{"compound": "pristine Mo(110)", "system": "reaction Ru(EtCp)(NC4H4) → Ru(EtCp)* + NC4H4* (Ru(EtCp)(NC4H4) = (ethylcyclopentadienyl)(pyrrolyl)ruthenium), 1.12 nm² periodic slab model", "method": "optB88-vdW//r2SCAN+rVV10", "remark": "r2SCAN+rVV10 missed its lab check on barriers; a higher saddle may lie on the way", "ΔETS (vs. separated reactants) [eV]": -3.89}
{"compound": "pair of neutral Be and Cu atoms in vacuum", "system": "interaction energy as a fraction of the bare internuclear repulsion, lowest state identified", "method": "scalar-relativistic r2SCAN", "remark": "not checked against measurements", "screening function φ(0.1 Å)": 0.495, "screening function φ(0.125 Å)": 0.431, "screening function φ(0.15 Å)": 0.377, "screening function φ(0.2 Å)": 0.288, "screening function φ(0.25 Å)": 0.220, "screening function φ(0.3 Å)": 0.172}
{"compound": "adsorption of HBr on Ta-terminated θ-TaN(0001) (bare)", "system": "coverage 1.12 per nm², reacted: split into Br (on Ta) and H (on Ta), 1 Br-H bond opened", "method": "r2SCAN+rVV10", "remark": "this method missed its lab check; the surface is metastable, as it has a lower form; other products may be lower", "reactive adsorption energy from the gas (negative if exothermic) [eV]": -4.64}
{"compound": "gaseous Ti(vinyl)(OMe)3", "system": "name: trimethoxo(vinyl)titanium", "method": "r2SCAN-D4//ωB97X-D3(BJ)", "remark": "not checked against measurements", "vertical ionization potential [eV]": 8.73, "adiabatic IE [eV]": 7.80, "adiabatic electron affinity (AEA) [eV]": 0.36, "first VDE of the corresponding monoanion [eV]": 0.98}
{"compound": "Si(111) surface with each topmost Si atom bonded to one H atom", "system": "etch step (*Si)SiHF2 + H2O(g) → *SiH + SiHF2(OH)(g) (H2O breaking the last Si-Si back bond), lateral cell size: 1.15 nm²", "method": "r2SCAN+rVV10", "out-of-plane dipole change per cell at the transition state (relative to the surface before reaction, positive outwards) [e Å]": 0.33, "partial atomic charge (Hirshfeld) of the reacting O in the transition structure [e]": -0.13, "partial atomic charge (Hirshfeld) of the reacting H in the transition structure [e]": 0.09, "outward surface dipole change per cell from before to after the step, with any gas-phase product removed [e Å]": 0.16}
{"compound": "NiCp2 adsorbed on Ni-terminated δ-Ni2Si(100) (axes b < a < c)", "method": "r2SCAN+rVV10//rev-vdW-DF2", "remark": "the same calculation in rev-vdW-DF2 missed its lab check", "adsorption energy, with more negative values meaning stronger binding [eV]": -1.61, "formation energy w.r.t. Ni(s) + CH4(g) + H2(g) [eV]": 12.45}
{"compound": "the gas-phase dissociative electron attachment e⁻ + CuCp(C2Me2) → Cu(C2Me2) + Cp⁻", "system": "C2Me2: 2-butyne", "method": "PBE0-D3(BJ)//ωB97X-D3(BJ)", "remark": "not checked against measurements", "thermodynamic energy threshold E_thr at 0 K [eV]": 1.73}
{"compound": "bare NiAl(110)", "system": "surface Al atom (bonded to 6 Ni and 4 Al, and to C of the adsorbate; level with the adsorbate-free surface's top heavy atom) beside intact adsorbed CH2, coverage 1.08 per nm²", "method": "r2SCAN+rVV10", "smallest bonded Al–Ni distance [Å]": 2.43, "distance from Al to its farthest bonded Ni neighbor [Å]": 2.55, "shortest Al-Al bond distance [Å]": 2.83, "longest Al–Al bond length [Å]": 2.96, "substrate–adsorbate bond distance d(Al–C) [Å]": 2.07}
{"compound": "the reaction Nb(CH3)3Cl2* + SiCl3* → Nb(CH3)3Cl* + SiCl4* on Si-terminated NbSi2(10-12)", "method": "rev-vdW-DF2", "remark": "this method missed its lab check; the surface itself rearranges; only an estimate, as no saddle converged", "ΔE‡ from the separately adsorbed reactants [eV]": 1.51}
{"compound": "gaseous CH2NMe2", "system": "name: dimethylaminomethyl radical", "method": "ωB97M-V//ωB97X-D3(BJ)", "remark": "the ion is at best metastable", "contribution of carbon 2p atomic orbitals to the molecular orbital holding the excess electron in the relaxed anion [%]": 64, "contribution of nitrogen 2p atomic orbitals to the molecular orbital holding the excess electron in the relaxed anion [%]": 14, "contribution of carbon 2s atomic orbitals to the molecular orbital holding the excess electron in the relaxed anion [%]": 8, "contribution of hydrogen 1s atomic orbitals to the molecular orbital holding the excess electron in the relaxed anion [%]": 5, "weight of the relaxed anion's excess-electron orbital outside the span of the occupied free-atom shells [%]": 7, "RMS orbital radius of the additional electron in the relaxed negative ion [Å]": 1.8}
{"compound": "V_O in a TaN(001)/a-HfO2/TaN(001) stack", "system": "interface 1, a-HfO2 side, 9.1 Å from the electrode's surface plane, site bonded to 4 Hf, 8.0×10¹³ /cm²", "method": "LAK", "remark": "one site in one model", "defect charge state with EF aligned to the electrode Fermi level [e]": 0.00, "electron transfer to the electrode from the defect (QTAIM/Bader), number of electrons": -0.03}
{"compound": "Au", "space_group": "Fm-3m", "system": "freestanding 3.1-nm-thick (100)-oriented thin film, 15 ML thick", "method": "PBEsol on rescaled r2SCAN geometries", "N(EF) [states/(eV atom)]": 0.277}
{"compound": "pair of neutral Co and Cs atoms in vacuum", "system": "pair energy minus the sum of the isolated-atom energies, lowest state found", "method": "scalar-relativistic r2SCAN", "remark": "not checked against measurements", "E_int at R = 0.7 Å [eV]": 686.7, "E_int at R = 0.8 Å [eV]": 415.1, "E_int at R = 0.9 Å [eV]": 249.5}
{"compound": "an isolated pair of neutral S and Au atoms", "system": "lowest electronic state found, classical scattering by the repulsive part of the potential, by centre-of-mass energy", "method": "scalar-relativistic MP2", "remark": "not checked against measurements", "momentum-transfer cross section at 100 eV [Å²]": 4.06, "momentum-transfer cross section at 300 eV [Å²]": 2.60, "momentum-transfer cross section at 1000 eV [Å²]": 1.42}
{"compound": "Al–F scission on Al/Co-terminated CoAl(110) (*Al(CH3CH(CH2)CH3)F → *Al(CH3CH(CH2)CH3) + *F)", "method": "r2SCAN+rVV10//rev-vdW-DF2", "remark": "the same calculation in rev-vdW-DF2 missed its lab check; the slab's lower magnetic state isn't used", "activation energy (Ea) relative to the adsorbed reactant state [eV]": 0.51}
{"compound": "a-HfO2 slab with 6.7 surface OH per nm²", "system": "reaction O-H* + HfCp(OMe)3 → O-Hf(OMe)3* + CpH (HfCp(OMe)3 = (cyclopentadienyl)trimethoxohafnium), 1.19 nm² periodic slab model", "method": "optB88-vdW//r2SCAN+rVV10", "remark": "not checked against measurements; one patch of a glass that a learned potential made", "reaction energy from the separated reactants to the adsorbed products [eV]": -2.14, "ΔEr for non-interacting reactants going to non-interacting products [eV]": -1.67, "reaction energy between isolated reactants and isolated products, surface annealed [eV]": -1.79, "energy of desorption of the volatile product [eV]": 0.47}
{"compound": "zinc-blende SiGe", "space_group": "F-43m", "system": "N migration by the interstitial mechanism, an ordered alloy, path: the lowest for long-range travel, charge -1", "method": "DFT (r2SCAN)", "remark": "not checked against measurements", "migration energy ΔEm [eV]": 1.19, "migration volume (positive if pressure raises the barrier) [Å^3]": -0.9, "minimum ∂Em/∂ε_biax over orientations, (001) plane, tensile strain positive [meV/%]": -99, "highest slope of migration energy vs. tensile biaxial strain in the (001) plane among hop orientations [meV/%]": 216, "lowest (signed) strain coefficient of the migration energy among orientations, under uniaxial tension along [110] [meV/%]": -48, "largest (most positive) strain coefficient of the migration energy among orientations, under uniaxial tension along [110] [meV/%]": 178}
{"compound": "self-trapped holes (a peroxide at charge +2) in amorphous In-Ga-Zn oxide (In:Ga:Zn = 1:1:2)", "system": "on atoms within a few Å of an O site at the top of the valence band, originally bonded to Ga at 1.82 Å, Zn at 1.90 Å, Zn at 2.03 Å, Zn at 2.22 Å, Fermi level at the conduction band minimum, against the perfect film", "method": "HISS", "remark": "a learned potential made the glass; not checked against measurements, and a related check on crystals missed; a single hole may be bound too weakly; one site in one model; includes a lasting rearrangement of the glass", "charged-state formation energy (q = +1) [eV]": 2.30}
{"compound": "the reaction NH2N* → NH2* + N* on Hf/N-terminated HfN(100)", "method": "rev-vdW-DF2", "remark": "the program warned about an electronic state", "stretched N–N distance of the dissociating bond in the transition state [Å]": 1.92, "absolute value of the transition-state imaginary frequency, frozen slab [cm⁻¹]": 576, "transition-state net Bader charge of the adsorbate [e]": -1.30, "ZPE correction to Ea,fwd [eV]": -0.08}
{"compound": "intermediate in the aqueous cleavage of the Si-H bond of Si(SiH3)2(OH)-H (a cluster model of silicon) by F⁻", "system": "3 further explicit waters, etchant at 1 mol/L, associative path; at this point: adduct", "method": "ωB97M-V/SMD//B3LYP-D4", "Si-H WBO (bond to leaving group)": 0.90, "net atomic charge of the silicon centre from intrinsic atomic orbitals [e]": 0.74, "partial charge on the leaving hydrogen from intrinsic atomic orbital analysis [e]": -0.17, "WBI of the newly formed Si–F bond": 0.31}
{"compound": "amorphous InGaZnO4 of low density (5.24 g/cm³)", "system": "O atom (bonded to 1 Ga and 2 Zn; 2.39 Å from the defect) at interstitial H (charge +1; as a hydroxyl; nearest metals In at 2.6 Å, Zn at 2.7 Å, Zn at 2.7 Å, Zn at 2.7 Å and Ga at 3.3 Å)", "method": "HSE06 on r2SCAN geometries", "remark": "such values missed their lab check; a learned potential made the glass", "¹⁷O quadrupolar coupling constant C_Q [MHz]": 5.37}
{"compound": "N on O's site in amorphous In-Ga-Zn oxide (In:Ga:Zn = 1:2:1)", "system": "at an O site originally bonded to Ga at 1.82 Å, Ga at 1.85 Å, Ga at 2.09 Å", "method": "HISS", "remark": "a learned potential made the glass; not checked against measurements, and a related check on crystals missed; one site in one model", "reaction energy for filling the oxygen vacancy with ½N2 (charge state 0 → -1, Fermi level at the CBM, negative if favorable) [eV]": -0.27, "reaction energy for filling the oxygen vacancy with ½N2 (charge state +2 → -1, Fermi level at the CBM, negative if favorable) [eV]": -2.15}
{"compound": "Ge", "space_group": "Fd-3m", "system": "30-degree Shockley partial, Burgers vector 1/6⟨112⟩, line along ⟨110⟩, glide plane (111), core structure: glide set, with its core atoms paired along the line, dipole array with cores 19 Å apart", "method": "DFT (r2SCAN)", "remark": "not checked against measurements", "minimum Ge-Ge bond length in the core [Å]": 2.41, "maximum Ge–Ge bond length at the dislocation core [Å]": 2.57}
{"compound": "amorphous indium gallium zinc oxide with an atomic ratio of In:Ga:Zn = 5:1:6", "system": "In atom (bonded to 5 O and 1 H; to 5 O without the defect; 2.36 Å from the defect) at an O vacancy holding two H (charge 0; as two H on metals; the missing O was bonded to 3 In; nearest metals In at 2.0 Å, In at 2.4 Å, In at 2.5 Å, In at 2.6 Å and In at 3.1 Å)", "method": "LAK on r2SCAN geometries", "remark": "such values missed their lab check, which had only other elements; a learned potential made the glass; includes a lasting rearrangement of the glass", "C_Q(¹¹⁵In) [MHz]": -259}